Tl3OAt [P63/mmc], (10-10) surface, 12.4 Å film | DFT-HSE06 | surface energy σ 0.1 J/m²
monoclinic Ba1 Ca1 Zn1 [C2/m], (0 1 0) facet, 6.7 Å film | DFT (LDA) (remark: doubtful: it includes the strain energy of another functional's geometry) | surface energy σ 0.8 J/m²
CeAgSi2 [Cmcm], (001) surface, 6.2 Å film | PET-OMat-S (machine-learned potential) | surface energy σ 1.1 J/m²
orthorhombic Ge1 Te2 Y3 [Immm], (1 0 0) facet, 8.4 Å film | PET-OMat-S (machine-learned potential) | surface energy σ 0.9 J/m²
In5AsSb4 [Cm], (010) surface, 9.1 Å film | r2SCAN+D3(BJ)-ATM (remark: doubtful: it includes the strain energy of another functional's geometry) | surface energy σ 0.5 J/m²
Cs2PbBr4 [C2/m], (100) surface, 12.5 Å film | DFT-PBEsol | surface energy σ 0.1 J/m²
tetragonal Fe1 Ti4 [I4/m], (1 0 1) facet, 11.0 Å film | MACE-MPA-0 (machine-learned potential) | surface energy σ 2.1 J/m²
tetragonal Ag1 Cu1 Sb1 [I4/mmm], (1 0 0) facet, 4.2 Å film | PET-OMAD-S (machine-learned potential) | surface energy σ 0.8 J/m²
HfRhCuZn [F-43m], (110) surface, 10.9 Å film | MACE-MPA-0 (machine-learned potential) | surface energy σ 1.4 J/m²
rhombohedral Au1 In2 Sb1 Sn2 [R-3m], (11-20) facet, 8.1 Å film | PET-OMat-S (machine-learned potential) | surface energy σ 0.3 J/m²
RuNbO4 [I41md], (110) surface, 7.2 Å film | DFT-PBEsol (remark: doubtful) | surface energy σ 1.4 J/m²
monoclinic Br4 Ca1 K2 [C2/m], (1 0 0) facet, 18.3 Å film | DFT (LDA) | surface energy σ 0.2 J/m²
orthorhombic C1 F1 La1 N2 [Cmcm], (1 0 0) facet, 5.8 Å film | PET-MAD-S 1.6 (machine-learned potential) | surface energy σ 0.8 J/m²
monoclinic Mo3 Nb1 Ta1 W1 [P2_1/m], (1 0 0) facet, 13.5 Å film | SevenNet-l3i5 (machine-learned potential) | surface energy σ 2.4 J/m²
tetragonal Pd1 Sb2 Ti5 [I4/mcm], (1 0 0) facet, 10.4 Å film | DFT-HSE06 (remark: doubtful: it includes the strain energy of another functional's geometry) | surface energy σ 1.5 J/m²
orthorhombic Al1 Au1 Ca1 Sr1 [Amm2], (0 1 0) facet, 4.4 Å film | r2SCAN+SOC (remark: doubtful: it includes the strain energy of another functional's geometry) | surface energy σ 0.6 J/m²
InAl2B2As5 [Cm], (010) surface, 5.6 Å film | DFT-r2SCAN | surface energy σ 0.8 J/m²
orthorhombic Cd1 Te3 Zn2 [Cmc2_1], (1 0 0) facet, 6.6 Å film | DFT-HSE06 | surface energy σ 0.2 J/m²
monoclinic Ag2 Ga2 S1 Se3 [C2], (1 0 0) facet, 16.3 Å film | DFT-r2SCAN | surface energy σ 0.7 J/m²
orthorhombic Cu2 Ge1 Se3 [Cmc2_1], (1 0 0) facet, 11.7 Å film | DFT-HSE06 | surface energy σ 0.2 J/m²
tetragonal Ag1 Ba1 Ga3 [I4mm], (1 0 0) facet, 6.7 Å film | DFT-r2SCAN | surface energy σ 0.8 J/m²
orthorhombic Ag1 La2 Mg4 Pt1 [Amm2], (0 1 0) facet, 8.8 Å film | DFT-r2SCAN | surface energy σ 1.0 J/m²
tetragonal Ga5 Ti4 V1 [P4/mmm], (1 0 1) facet, 8.1 Å film | DFT-PBEsol | surface energy σ 2.1 J/m²
InGaAlP3 [Cc], (010) surface, 17.8 Å film | DFT-r2SCAN | surface energy σ 0.9 J/m²
orthorhombic As2 B1 Ga2 Sb1 [Imm2], (1 0 0) facet, 3.9 Å film | DFT-r2SCAN | surface energy σ 0.6 J/m²
TiNb2Zn6 [P6/mmm], (10-10) surface, 12.6 Å film | PET-OMat-S (machine-learned potential) | surface energy σ 1.4 J/m²
tetragonal Ca1 Ir1 Ni1 P2 [I-4m2], (1 0 0) facet, 7.9 Å film | TM (remark: doubtful: it includes the strain energy of another functional's geometry) | surface energy σ 1.3 J/m²
rhombohedral ordered Cd0.25Hg0.75Te [R3m], (11-20) facet, 6.9 Å film | PET-OMat-S (machine-learned potential) | surface energy σ 0.1 J/m²
orthorhombic Hf1 Pd1 Sb1 [Pnma], (0 1 0) facet, 6.5 Å film | DFT-HSE06 (remark: doubtful: it includes the strain energy of another functional's geometry) | surface energy σ 1.2 J/m²
Ca2Ti3O8 [C2/m], (110) surface, 10.4 Å film | DFT-HSE06 | surface energy σ 0.9 J/m²
monoclinic Cr1 Mo4 V8 [C2/m], (1 1 0) facet, 7.6 Å film | optPBE-vdW (remark: doubtful: it includes the strain energy of another functional's geometry) | surface energy σ 3.0 J/m²
K2Na2HgAs2 [R-3m], (11-20) surface, 8.0 Å film | PET-OMAD-S (machine-learned potential) | surface energy σ 0.3 J/m²